At the PBEsol level, a (110) film of LaAu (about 10 Å thick) shows a computed bandgap of 0.00 eV.

According to PBEsol, Mg₂STe (Pmn2₁, No. 31) has a computed bandgap of 1.72 eV.

According to PBE, ZnSiN₂ (R3m, No. 160) has an a of 3.083 Å, a unit cell dimension c of 15.67 Å, a mass per unit volume of 4.690 g/cm³, an average nearest-neighbour interatomic distance of 1.789 Å and a shortest interatomic distance d_min of 1.657 Å.

At the PBE level, W₂HfTiO₈ (Pmmm, No. 47) shows a volume per atom of 11.6 Å³ per atom.